Simulation summary

| Crystal | System | Method | Sr–C interatomic distance (central atom to ligand) [Å] | θ(C–Sr–C) [deg] |
|---|---|---|---|---|
| gaseous SrMe2 | name: dimethylstrontium | ωB97X-D3(BJ) | 2.534 | 121 |